Calculated properties

compound & symmetry & case & theory & nearest-neighbour distance d$_{NN}$ of Pd (neighbour: O), charge +2 [Å] & distance of the Pd atom from the lattice site, charge +2 [Å] & nearest-neighbour distance d$_{NN}$ of Pd (neighbour: O), charge +1 [Å] & distance of the Pd atom from the lattice site, charge +1 [Å] & nearest-neighbour distance d$_{NN}$ of Pd (neighbour: O), charge 0 [Å] & distance of the Pd atom from the lattice site, charge 0 [Å] \\
\hline
MgZnO$_2$ & Pmc2$_1$, No. 26 & palladium incorporated on the magnesium sublattice, alloy with an ordered atomic arrangement & DFT-r2SCAN & 2.02 & 0.33 & 2.06 & 0.03 & 2.15 & 0.20 \\